Calculated properties

[rev-vdW-DF2] 3-atom Au cluster on clean Si(100), p(2×2) asymmetric-dimer reconstruction, lowest-energy structure found, unreacted with the surface (remark: the same calculation in r2SCAN+rVV10 missed its lab check; may include a change of the surface itself; rests on an intact structure that is metastable against reacting with the surface): binding energy per atom relative to isolated adatoms (positive = bound) = -0.02 eV, E_detach (one atom to an isolated adatom) = -0.17 eV, energy per atom relative to the bulk metal = 0.06 eV, E_b = (E_slab + n E_atom − E_cluster/slab)/n = 3.31 eV